DFT results

VIr3 (Pm-3m), +1.5% uniaxial strain along [001] / HSE06 (remark: without LO-TO splitting) / ω_max(Γ): 195 cm-1
rock salt burnt lime (Fm-3m, cubic), -3% biaxial strain parallel to (111) / rigid-ion Morse (force field) / strain energy per atom: 14.84 meV atom⁻¹ / average in-plane normal stress (+ tensile, − compressive): -6.032 GPa
MgCd2HgTe4 (Pm) / HISS / computed band-gap energy: 1.58 eV
AgBO2 (C2/m) / N12 / volume: 12.4 Å^3/atom
Be2SnGeP4 (I-4, tetragonal) / SCAN0 / computed band-gap energy: 2.40 eV
NiAs-type SnCu, -1.2% biaxial strain parallel to (10-10) / HSE03 / computed band-gap energy: 0.00 eV
RuBr3 (C2/m) / BEEF-vdW / magnetic moment: 0.25 Bohr magnetons per atom
WMoGe2Si2 (Amm2, orthorhombic) / r²SCAN / volume: 14.2 Å^3/atom
CoAg5 (Cmmm) / HSEsol (remark: not the ground state) / computed band-gap energy: 0.00 eV
Ti2VMoN2 (Imm2, orthorhombic) / r²SCAN / mean density of states in a window of roughly ±0.2 eV centred on EF: 0.655 states/eV per atom
Ga4TeS3 (P3m1, trigonal), -1.5% biaxial strain parallel to (0001) / HSE06+D3(BJ) / computed minimum direct band gap: 1.027 eV / average in-plane normal stress (+ tensile, − compressive): -2.215 GPa / strain energy per atom: 4.448 meV atom⁻¹
FrCs3Br4 (Cmmm, orthorhombic) / GGA-PBEsol / computed minimum direct band gap: 4.175 eV
Ta2WMoC4 (Pmm2, orthorhombic), constrained to the Ta2WMoN4 lattice / HSE06 / computed band-gap energy: 0.00 eV
TeAsCl (P63mc) / rVV10 / formation energy per atom: -0.44 eV/atom
rock-salt NaBr (Fm-3m) / GGA-PBEsol / density ρ: 3.277 g/cm³ / average distance from each atom to its closest neighbor: 2.965 Å / a-axis lattice constant: 5.930 Å / mean distance between the bromine site and the 6 closest atoms: 2.965 Å [experiment: density 3.203 g/cm³ (rock salt, 298 K, X-ray density), a = 5.977 Å (NaCl structure, 299 K)]
Mg2ZnCdTe4 (Pm, monoclinic), -2.4% biaxial strain parallel to (001) / HSE06 / computed minimum direct band gap: 2.423 eV